monoclinic HfO$_2$ (P2$_1$/c, No. 14), interstitial tantalum, charge +2, spin 1/2, about C1 symmetry, nucleus: O with 3 Hf at 2.11 to 2.32 Å and 1 Ta at 2.19 Å, 2.19 Å from the atom with the most spin by HSE06 => principal component of A(¹⁷O) with the smallest absolute value -0.06 MHz, ¹⁷O A-tensor eigenvalue of intermediate magnitude 1.40 MHz, ¹⁷O principal hyperfine coupling constant (largest in magnitude) -8.21 MHz, core spin-polarisation contribution to A$_{iso}$(¹⁷O) 1.31 MHz
pristine Ru(0001), tetrakis(dimethylamido)hafnium adsorbed on a full inhibitor layer of aniline (bound by aniline → C6H6N* + ½ H2; 1.9 per nm²), less one molecule per cell,, 1.57 nm² supercell by r²SCAN+rVV10 => shortest adsorbate–surface Hf–Ru distance (Hf of the adsorbate, Ru of the surface) 2.86 angstrom, elevation of the precursor's Hf above the highest non-hydrogen atom of the undisturbed layer 0.3 angstrom, net Bader charge on the adsorbed molecule 0.05 e